First-principles data

Formula, Symmetry, System, Method, Theoretical E_g (direct) [eV]
rhombohedral ordered Mg₀.₅Hg₀.₅O, #166, -, r2SCANh, 3.531
BaHBrCl, Pm, +1% biaxial strain in the (001) plane, r2SCAN, 5.546